Simulation summary

formula  symmetry  system  method  remark  result
tetragonal ordered Mg0.5Cd0.5GeP2  I-4, No. 82  -  TASK  -  theoretical TASK lowest direct band gap minus fundamental band gap 0.21 eV
orthorhombic SrGa2O4 (strontium gallate)  Pnma, No. 62  (1 0 0) face  r2SCAN  -  specific surface energy 1.0 J m⁻²
rhombohedral CdGa4Sb4S  R3m, No. 160  -  r2SCAN+rVV10, from the elastic constants  -  longitudinal sound velocity v_l (polycrystalline average) 4.24 km/s; polycrystalline transverse sound velocity 2.39 km/s; Θ_D (elastic) 259 K
hexagonal PaZnGa  P6_3/mmc, No. 194  -  r2SCAN  -  formation energy per atom -0.3 eV/atom
monoclinic Ga2Si2O7  C2/c, No. 15  -  HSE06  -  volume per atom 11 A^3/atom
orthorhombic ReP3  Pnma, No. 62  -  r2SCAN  -  shear modulus 139 GPa; elastic modulus (E) 333 GPa
hexagonal Hf2VAl3  P6_3/mmc, No. 194  -  r2SCAN  -  shear modulus 97 GPa; elastic modulus (E) 232 GPa
orthorhombic ZnBe2Te3  Imm2, No. 44  temperature: 600, bands: hse06, carriers: holes, doping: 19  strained cells' levels (r2SCAN, without spin-orbit coupling)  -  deformation potential E_def of the valence band 2.7 eV
Y2AsO  R-3m  -  r2SCAN  -  shear modulus 59 GPa; elastic modulus (E) 149 GPa
tetragonal MgGaAlTe4(1 0 0) surface  I-4, No. 82  -  r2SCAN  -  IP 5.6 eV
orthorhombic CaGaO(BO3)  Ccc2, No. 37  -  r2SCAN  -  total magnetic moment per atom 0.0 Bohr magnetons per atom
rhombohedral Dy2Hg3  R-3m, No. 166  -  r2SCAN  4f moments left out  total magnetic moment per atom 0.0 Bohr magnetons per atom
monoclinic In2V2O7  C2/m, No. 12  -  r2SCAN+U  -  formation energy per atom -2.2 eV/atom
hexagonal ErHSe(10-11) surface  P-6m2, No. 187  -  r2SCAN+rVV10  -  specific surface energy 1.2 J m⁻²
cubic Co2NbGa  F-43m, No. 216  -  r2SCAN  -  shear modulus 39 GPa; elastic modulus (E) 108 GPa
Cd4BeS5  I-4  (210) surface  r2SCAN+rVV10  -  IP 6.3 eV